First-principles data

Crystal & System & Method & Nearest-neighbor distance from adsorbate Ru to surface Ru [Å] \\
\hline
atomic Ru adsorbed on Ru(0001) precovered with 1.9 C6H6 per nm² & simulation cell of 1.59 nm² in the surface plane & rev-vdW-DF2 & 2.38 \\